[r2SCAN-D4//ωB97X-D3(BJ)] the gas-phase dissociative ionization e⁻ + SnCl(OH) → Sn(OH) + Cl⁺ + 2 e⁻ (remark: not checked against measurements): thermochemical threshold at 0 K = 17.22 eV
[ωB97M-V//ωB97X-D3(BJ)] gas-phase dissociative ionization e⁻ + In(EtCp)Me → InMe + EtCp⁺ + 2 e⁻ (remark: not checked against measurements; a ground state's spin is unsure): thermochemical threshold at 0 K = 9.01 eV
[PBE0-D3(BJ)//ωB97X-D3(BJ)] ionizing electron–WO₂(NH₂) collision in the gas phase that yields the WO₂ cation, a neutral NH₂ fragment and 2 free electrons (remark: not checked against measurements): thermochemical threshold at 0 K = 13.37 eV
[B2GP-PLYP-D3(BJ)//ωB97X-D3(BJ)] gas-phase dissociative electron attachment e⁻ + AlCl(OEt) → Al(OEt) + Cl⁻ (remark: not checked against measurements): thermochemical threshold at 0 K = -0.52 eV